At the transition-state theory on optB88-vdW//r2SCAN+rVV10 level, Mo(CO)6 adsorbed on hydroxylated monoclinic HfO2(-111) slab with a terminal OH density of 2.3 nm⁻² and a bridging OH density of 2.3 nm⁻² (lateral cell area: 1.31 nm²) (remark: not checked against measurements) shows an Arrhenius E_a for molecular desorption at 250 °C of 0.76 eV, a log10 k_des (k_des in s⁻¹) for desorption of the intact molecule at 150 °C of 8.4, a log10 k_des (k_des in s⁻¹) for desorption of the intact molecule at 250 °C of 10.2, a log10 k_des (k_des in s⁻¹) for desorption of the intact molecule at 350 °C of 11.4 and a log10 k_des (k_des in s⁻¹) for desorption of the intact molecule at 450 °C of 12.2.